Calculated properties

* CdPb3Te4 in Amm2: B1WC calculated Eg^dir 1.339 eV
* O8Pb3Sb2 in C2/m, +1.5% isotropic strain within the (001) plane: r2SCAN+rVV10 largest Sb–ligand distance in the first coordination shell 1.945 Å, out-of-plane strain ε⊥ for the (001) orientation -1.752 %
* GaNi7 in I4/mmm: HSEsol (remark: doubtful) volume 10.7 Å³ per atom
* CoLu4O12Sc2 in P1: DFT-PBEsol net magnetization 0.16 μ_B/atom
* LaOsAl4 in Pmma: BEEF-vdW volume 19.5 Å³ per atom
* AlAuO2 in R3m: DFT-PBEsol reflectance (589 nm) 19.21 %, real refractive index (589 nm) 2.170, optical constant k at λ = 589 nm 0.834, real refractive index (193 nm) 1.857, optical constant k at λ = 193 nm 0.971
* CoPtNi2Si5 in Imm2, +3% biaxial strain in the (001) plane: PET-OMat-S (machine-learned potential) volume 13.8 Å³ per atom
* L11 CuPt, -1.6% isotropic strain within the (10-10) plane: DFT (LDA) volume 12.9 Å³ per atom
* F9Ni2Rb3 in P6_3/mmc: PBE+U volume 16.7 Å³ per atom
* NbSe4Y in I4_1/a: DFT-r2SCAN E_form -1.22 eV per atom
* X2-O5Sc2Si, +0.75% isotropic strain within the (001) plane: GW (G₀W₀@r2SCAN) calculated Eg^dir 7.146 eV
* BiClSe in P2_1/m: HSE06+D3 calculated band-gap energy 1.82 eV
* AsCaCd2Sb in P3m1: DFT-PBEsol bulk modulus B 49 GPa
* Mg3Ga2O6 in R3m: DFT-r2SCAN elastic constant C33 261.6 GPa, elastic constant C44 55.24 GPa, Voigt-Reuss-Hill Poisson ratio ν_VRH 0.353, vL (polycrystal) 7.376 km/s, isotropic aggregate VS 3.517 km/s, Debye temperature from elastic wave velocities 528.9 K
* Cs2F4O2Te in I4/mmm: TPSS volume 23.2 Å³ per atom
* CoInNiSb in Pmma, (100) plane strained biaxially by +3%, remaining dimensions unchanged: DFT-r2SCAN near-Fermi-level density of states (DOS, window half-width ≈ 0.2 eV) 0.571 states/eV per atom, spin polarization near EF -19.61 %, maximum local spin moment 1.334 μ_B